Computed values

tetragonal Ti₅S₄(110) slab in No. 87, 13.2 Å thick film
functional: PBEsol
electronic density of states near the Fermi level (within about 0.2 eV): 0.643 states/eV per atom

Ti5Sn, (100) film, about 8 Å thick
functional: HSE06
electronic density of states near the Fermi level (within about 0.2 eV): 0.554 states/eV per atom

Ni4Au3 in I4/mmm
functional: r2SCAN+rVV10
electronic density of states near the Fermi level (within about 0.2 eV): 0.781 states/eV per atom
spin polarisation of the electronic states near the Fermi level: -59.87 %
maximum local spin moment: 0.752 μB

monoclinic Pd₃AuCu(001) slab in No. 15, 8.9 Å thick film
functional: LDA
electronic density of states near the Fermi level (within about 0.2 eV): 1.280 states/eV per atom